DFT results

When C2Ge2Si3Sn (No. 35) (at p = 2.5 GPa) is calculated with PW91, the density of states within about 0.2 eV of the Fermi level is 0.198 states/eV per atom. When SrN2 (I4/mmm) is calculated with DFT (PBEsol), the volume is 14.7 Å³/atom. We ran DFT (PBE) on a 2D slab of Ga6SSe5 (remark: doubtful) and found that its ionization energy is 5.86 eV. We ran DFT (PBEsol) on Ti2MnSn (Fm-3m) (remark: doubtful) and found that its energy of formation is -0.14 eV/atom. We ran DFT (PBEsol) on GeO4V (No. 65) (keeping the MnGeO4 lattice) and found that its density of states within about 0.2 eV of the Fermi level is 0.504 states/eV per atom, its spin polarisation near the Fermi level is 91.05 % and its largest spin moment on one atom is 0.940 μB. We ran HSE06 hybrid DFT on the scandium indium gallium oxide ScIn2GaO6 (No. 146) and found that its computed smallest direct gap is 3.884 eV. When LiPO2 (P4mm) is calculated with rev-vdW-DF2, the volume is 11.1 Å³/atom. We ran PBE+D3(BJ) on P-aurous bromide ((001) biaxial strain, ε = -0.8%) (remark: without LO-TO splitting) and found that its top optical phonon is 240 cm-1.